First-principles data

| Compound | Space group | Case | Method | Remark | Result |
|---|---|---|---|---|---|
| Bi2 Mn1 O8 Te1 | C2/m | - | r²SCAN+U | - | quadrupole coupling size (Mn) 49.5 MHz; highest NQR line (Mn) 13.5 MHz; field gradient Vzz (Te) -7.96 ×10²¹ V/m²; field gradient's asymmetry (Te) 0.26 |
| orthorhombic Sb<sub>2</sub>Se<sub>3</sub> | Pnma | Br substitutional on Se, 4c position, (x, y, z) = (0.24, 0.25, 0.23) | HSE06 | The perfect crystal gains by a distortion that a defect or a carrier set off in another calculation, so it is probably unstable at 0 K, and these numbers are for the undistorted form | transition level above valence band (+1/-1) 0.58 eV; transition level below conduction band (+1/-1) 0.30 eV |